{"compound": "intermetallic Pd3NiAu2", "space_group": "P4/mmm", "method": "PBEsol", "Debye temperature derived from elastic moduli [K]": 264.3}
{"compound": "lanthanum indium telluride La2InTe", "space_group": "R-3m", "method": "PBEsol", "Debye temperature derived from elastic moduli [K]": 186.0}
{"compound": "indium sulfide In3S4", "space_group": "Cmmm", "method": "PBEsol", "Debye temperature derived from elastic moduli [K]": 306.3}
{"compound": "K6H2ClF3", "space_group": "Cm", "method": "r2SCAN", "Debye temperature derived from elastic moduli [K]": 296.9}